Simulation summary

At the DFT-r2SCAN level, Bi$_{4}$Au$_{5}$Cu [I4] shows an absorption cross section per unit volume of a small sphere in water from 400 to 700 nm of 14 μm²/μm³ and an absorption cross section per unit volume of a small sphere in water from 700 to 1350 nm of 2.3 μm²/μm³.
According to r2SCAN shifted to the HSE06 gap + spin-orbit coupling, UThRb$_{2}$N$_{4}$ [P2/m] has a n(589 nm) nearly ⊥ ab of 2.26, a refractive index n$_{b}$ at 589 nm of 2.79 and a refractive index at 589 nm in a direction 4° from the a axis of 2.83.